DFT results

1. Zr2Pt2Ga (#15), (010) facet, 11.2 Å film: DFT-r2SCAN surface energy 1.8 J/m2
2. MgZrPdCu (#216), (110) facet, 9.1 Å film: DFT-r2SCAN surface energy 1.5 J/m2
3. SrZn2P2 (I4/mmm), (100) surface, 11.7 Å film: SevenNet-0 (machine-learned potential) surface energy 0.6 J/m2
4. V2IrC (#160), (11-20) facet, 7.1 Å film: DFT-r2SCAN surface energy 3.3 J/m2